RbLaSe2 (R-3m), (11-20) surface, 13.2 Å film
functional: HSEsol
calculated band-gap energy: 2.78 eV

Rb2LiCrBr6 (P-3m1), (10-10) surface, 6.3 Å film
functional: r2SCAN+rVV10
calculated band-gap energy: 2.22 eV

Cl6 K1 Rb2 Rh1 (10$\bar{1}$0) (P$\bar{3}$m1, trigonal), 12.1 Å film
functional: rev-vdW-DF2
calculated band-gap energy: 1.72 eV

Zr3Ni4Si2 (P-62m), (10-10) surface, 5.4 Å film
functional: DFT (r2SCAN)
calculated band-gap energy: 0.00 eV